Within RPBE, the (001) face of monoclinic Lu6Y6Ni2CuGa3Ge6 in P21/m is found to have a ΔE_ads of undissociated N2 at the RPBE level of -1.32 eV.